Calculated properties

Q: What does MACE-MPA-0 (machine-learned potential) give for titanium replacing indium in Ga3InAs2Sb2 (C2) (1 in 4)?
A: The substitutional energy is 0.6 eV.

Task: estimate the HSE06 result for La2BaO4 (Fd-3m).
Answer: computed largest Eg near the Fermi energy 4.835 eV and computed electronic gap between occupied and empty levels 4.835 eV

Task: estimate the PBEsol result for tungsten replacing scandium in Heusler GaCu2Sc (Fm-3m) (1 in 8).
Answer: substitutional energy 2.6 eV

Q: What does HSE06 give for a BiInO4(010) slab (Cmmm) (10.6 Å film)?
A: The computed band-gap energy is 1.3 eV.

Q: What does PBEsol give for a neutral hydrogen interstitial defect in Zn7CdSeTe7 (Pm) (32-atom cell, from the pure elements) (remark: doubtful)?
A: The formation energy is 1.8 eV.

Task: estimate the r2SCAN result for Ti2Si3Ge (C2).
Answer: theoretical density 4.840 g/cc, ⟨dNN⟩ 2.553 angstrom, lattice parameter a 4.842 angstrom, b lattice parameter 8.338 angstrom, length of lattice vector c 4.927 angstrom and ∠(a, c) of the conventional cell 119.4 °

Task: estimate the PET-OMat-S (machine-learned potential) result for antimony replacing bismuth in BiGdO4 (C2/c) (1 in 4).
Answer: substitutional energy -2.0 eV

Task: estimate the r2SCAN50 result for Zn3HgCdSe5 (Cm) (remark: doubtful).
Answer: 589 nm extinction coefficient 0.000

Q: What does HSE06 give for Ag substituting for Au (site 2 of 3) in La2Au4Ga3Al (C222) (1 in 12)?
A: The substitutional energy is 0.6 eV.

Q: What does mTASK give for an AlAuS2(010) slab (P2/c) (14.1 Å film)?
A: The electron affinity χ is 3.0 eV.

Task: estimate the PBEsol result for silicon replacing aluminum (site 4 of 5) in Al5GaP5As (P3m1) (1 in 20) (remark: doubtful).
Answer: net spin magnetic moment per cell 0.096 μB and maximum local spin moment 0.011 μB

Q: What does EV93 give for a neutral vacancy on the francium sublattice in NiFrBr3 (P6_3/mmc) (30-atom cell)?
A: The net spin magnetic moment per cell is 11 μB and the maximum local spin moment is 1.339 μB.